## low quartz (SiO$_2$), zirconium at the silicon position neighboring boron at the silicon position, charge 0, spin 1/2, about C1 symmetry, nucleus: Si with 4 O at 1.60 to 1.64 Å, 3.01 Å from the atom with the most spin
HSE06 hybrid DFT results
net spin on the atom (in its Voronoi cell): 0.000 electrons
net s spin on the atom (in its PAW sphere): -0.001 electrons
net p spin on the atom (in its PAW sphere): -0.003 electrons
net d spin on the atom (in its PAW sphere): 0.002 electrons

## Ge, substitutional sulfur neighboring substitutional sulfur, at the measured lattice, charge +2, D3d symmetry, local vibrational mode: the 2nd highest of 2, 2-fold degenerate
r2SCAN meta-GGA results
harmonic wavenumber: 303 cm-1
harmonic wavenumber (64-site cell, one k-point): 303 cm-1

## chlorinated monoclinic-phase HfO$_2$($\bar{1}$11), 2.3 nm⁻² terminal Cl plus 6.9 nm⁻² bridging Cl, one impact of a neutral 50 eV Ar atom, perpendicular impact on a slab at 0 K, lateral offsets of 0.48 Å from Cl lying 1.1 Å above the uppermost host atom and 1.72 Å from Hf lying 0.6 Å below it, depth positive below that atom
r2SCAN molecular dynamics results
remark: one trajectory, not a mean
kinetic energy of the slab (at 39.7 fs): 31.62 eV
kinetic energy of the slab (at 92.7 fs): 16.53 eV
kinetic energy of the slab (at 131.1 fs): 15.10 eV
kinetic energy of the slab (at 165.2 fs): 17.87 eV
kinetic energy of the slab (at 201.2 fs): 15.54 eV
kinetic energy of the slab (at 241.3 fs): 15.95 eV

## C-type Y$_2$O$_3$, silicon at the yttrium position neighboring nitrogen at the oxygen position, charge +3, spin 1/2, on the Y site with 6 O at a mean 2.28 Å, about C1 symmetry, nucleus: O with 1 N at 1.38 Å and 3 Y at 2.30 to 2.55 Å, 1.38 Å from the atom with the most spin
PBEsol on HSE06 geometries results
isotropic ¹⁷O hyperfine coupling a: -8.02 MHz
axial ¹⁷O hyperfine coupling b (A∥ = a + 2b): -35.6 MHz
quadrupole coupling eQVzz/h of ¹⁷O: -10.9 MHz
net spin on the atom (in its Voronoi cell): 0.211 electrons

## amorphous In-Ga-Zn oxide (In:Ga:Zn = 1:1:2), O atom (bonded to 2 In and 2 Zn; 2.50 Å from the defect) at an O vacancy holding one H (charge -1; as H on metal; the missing O was bonded to 2 In and 2 Zn; nearest metals Zn at 1.7 Å, Zn at 2.0 Å, In at 2.1 Å, In at 2.1 Å and In at 3.1 Å)
r2SCAN meta-GGA results
remark: such values missed their lab check; a learned potential made the glass; it may ionize in a larger cell; metals trap two of the electrons, and in HSE06 such forms are almost never as stable as charge +1
quadrupole coupling C_Q of ¹⁷O: -1.98 MHz
field-gradient asymmetry η: 0.79

## amorphous phase of In-Ga-Zn-O with 2:1:3 cation stoichiometry, 13 O atoms (those within 4 Å of the defect) at an O vacancy holding one H (charge -1; as H on metal; the missing O was bonded to 2 In and 1 Ga; nearest metals Ga at 2.0 Å, In at 2.4 Å, In at 2.4 Å, Zn at 3.1 Å and Ga at 3.1 Å)
r2SCAN meta-GGA results
remark: not checked against measurements; a learned potential made the glass; it may ionize in a larger cell; metals trap two of the electrons, and in HSE06 such forms are almost never as stable as charge +1; includes a lasting rearrangement of the glass; without the cell's charged background, about 0.2 eV higher per unit of positive charge
mean initial-state O 1s binding-energy shift (relative to the same atoms without the defect): -0.02 eV

## amorphous Ga-Zn oxide (Ga:Zn = 1:1), Zn atom (bonded to 4 O at 1.92 to 2.08 Å), defect-free, quenched sample 4
r2SCAN meta-GGA results
remark: such values missed their lab check; a learned potential made the glass
quadrupole coupling C_Q of ⁶⁷Zn: 23.3 MHz
field-gradient asymmetry η: 0.55

## baddeleyite (ZrO$_2$), palladium at the zirconium position, overall spin moment 2 μB when the defect charge is +2, 1 μB when it is +1, metastable arrangement when it is +2
HSE06 hybrid DFT results
remark: the same atoms are lower as another defect; the host also self-traps holes; such barriers missed their lab check, and real ones can be far lower
classical capture barrier from the configuration-coordinate curves (hole capture at charge +1): 0.13 eV

## fluorinated anatase TiO$_2$(101) with an F coverage of 10.3 nm⁻², reaction Ti(NMe2)* + F* + Ga(NMe2)3(g) → Ti(NMe2)2* + GaF(NMe2)2(g) at a top Ti atom (originally bonded to 4 O and 2 F), A = 1.16 nm² per surface cell
rev-vdW-DF2//r2SCAN+rVV10 results
remark: not checked against measurements; a state may be metastable
reaction energy of the ligand's uptake: 0.45 eV

## a-In-Ga-O (cation ratio In:Ga = 1:2), O atom (bonded to 2 Ga; 2.85 Å from the defect) at interstitial H (charge -1; as H on metal; nearest metals Ga at 1.5 Å, In at 2.7 Å, Ga at 2.8 Å, Ga at 3.5 Å and Ga at 3.6 Å)
r2SCAN meta-GGA results
remark: such values missed their lab check; a learned potential made the glass; usually not the lowest form at this charge; includes a lasting rearrangement of the glass; the sign means little, as η is near 1
quadrupole coupling C_Q of ¹⁷O: 4.96 MHz
field-gradient asymmetry η: 0.90

## N2 Ta1 Ti1 [I4$_1$/amd, tetragonal], migration of the oxygen interstitial, via kick-out of N by O, along the fastest direction [001], p(O$_2$) = 1 bar, assuming a dilute solution and no compound formation
r2SCAN+rVV10 + harmonic transition-state theory on rescaled r2SCAN geometries and vibrations results
remark: not checked against measurements; the real crystal is probably full of vacancies, unlike this ideal one; one saddle of the network is mostly a move of host atoms, with an assumed prefactor
log10 of the permeability in atoms/(m s) (100 °C): -7.2
log10 of the permeability in atoms/(m s) (400 °C): 3.8
log10 of the permeability in atoms/(m s) (800 °C): 8.9

## O vacancy near the interface of monoclinic-phase HfO$_2$(001) on an amorphous SiO$_2$ layer, 0.7 Å from interface 1 in m-HfO$_2$
HSE06 hybrid DFT results
remark: one site in one model; a metastable level; the defect moves or rebonds away from this site; this method missed its lab check
transition level above valence band of monoclinic HfO2 (+2/+1): 4.80 eV

## the reaction Hf(MeCp)(NH2)* → Hf(MeCp)* + NH2* on Hf/N-terminated HfN(100)
optB88-vdW//rev-vdW-DF2 results
remark: this method puts whole depositions too far uphill
reaction energy (each species adsorbed separately): 1.15 eV

## β-Si$_3$N$_4$(0001) surface terminated with 6.0 NH$_2$ and 6.0 NH per nm², gain peak (mostly the scissor of NH2 bonded to Hf) in the infrared difference spectrum (after less before, reacting groups only, field normal to the surface, 20 cm-1 line width) of the step N-H* + N-Hf(NH2)3* → (N)2Hf(NH2)2* + NH3 (earlier: HfCl4 binds at N-H and loses Cl as HCl, then NH3 replaces the grafted group's Cl with NH2, releasing HCl (three times)), A$_{cell}$ = 1.5 nm²
r2SCAN+rVV10 results
remark: such values missed their lab check in r2SCAN+rVV10; the product may have lower forms
harmonic wavenumber: 1537 cm-1

## bare Mo(110), band of the antisymmetric deformation of CH3 bonded to Al (2 modes per cell) at the reacting site after the step AlHMe2 → AlMe2* + H*, 1.1 nm² cell
r2SCAN+rVV10 results
remark: such values missed their lab check in r2SCAN+rVV10; the product may have lower forms
harmonic wavenumber (intensity-weighted mean): 1427 cm-1
harmonic wavenumber with D in place of H: 1033 cm-1

## SiBrCH$_3$* dissociation to CH$_3$* + SiBr* on Mo$_5$Si$_3$(110)-Si
RPBE//rev-vdW-DF2 results
activation barrier from the adsorbed reactant: 1.66 eV

## HfZrO4 [Pc], W on Hf's site next to interstitial H, polar orthorhombic phase, Hf and Zr in alternate (001) planes, charge -1, spin 1, about C1 symmetry, nucleus: Zr with 7 O at 2.04 to 2.26 Å, 3.41 Å from the atom with the most spin
PBEsol on HSE06 geometries results
remark: hardly checked against measurements for such a metal; the isotropic part lacks core polarization
axial ⁹¹Zr hyperfine coupling b (A∥ = a + 2b): -0.43 MHz

## Ru [P6$_3$/mmc, hexagonal], interstitial-substitutional O-P pair (P on the Ru site), 96-site cell, 1.67 Å separation, no common host neighbours, O with 4 Ru neighbours
PBEsol on rescaled r2SCAN geometries results
remark: not checked against measurements
binding energy (positive if they attract): 1.345 eV

## N1 Ta2 [P$\bar{3}$1m, trigonal], germanium at the nitrogen position, lowest of the nonequivalent sites, elemental-reference or zero-vacancy-energy bounds for the rich limits, equilibrium with other compounds disregarded
RPBE on r2SCAN geometries results
remark: not checked against measurements
solution energy (Ta-rich, Ge from bulk Ge): 3.12 eV
solution energy (N-rich, Ge from bulk Ge): 5.47 eV

## SnO$_2$(110) (rutile), hydroxylated, with 4.7 terminal OH/nm² and 4.7 bridging OH/nm², adsorbed product of the step O-H* + TiCl4 → O-TiCl3* + HCl, adsorption density 0.78 nm⁻²
r2SCAN on r2SCAN+rVV10 geometries results
remark: the product may have lower forms
shift of the vacuum level by the adsorbate (relative to the adsorbate-free surface): 0.94 eV

## gaseous Ni(SiHCl2)Cl
ωB97X-D3(BJ) results
dipole moment: 3.37 D

## a-In-Ga-O (cation ratio In:Ga = 2:1), In atom (bonded to 6 O at 2.15 to 2.52 Å), sample 3, generated by quenching, no defect introduced
HSE06 on r2SCAN geometries results
remark: such values missed their lab check, which had only other elements; a learned potential made the glass; the sign means little, as η is near 1
quadrupole coupling C_Q of ¹¹⁵In: 143 MHz

## alpha-Al2O3 [R-3c], Ta on Al's site, net spin 2 μB at charge 0 and 3 μB at charge -1
DD-r2SCAN results
transition level above valence band (0/-1): 7.81 eV
transition level below conduction band (0/-1): 2.34 eV

## Al [Fm$\bar{3}$m, cubic], Mo_Al + O_i defect complex, 108-site cell, d$_{pair}$ = 4.31 Å, 1 host neighbor in common, CN(O–Al) = 4
PBEsol on rescaled r2SCAN geometries results
remark: not checked against measurements; may not be converged with the k-mesh
binding energy (positive if they attract): 0.047 eV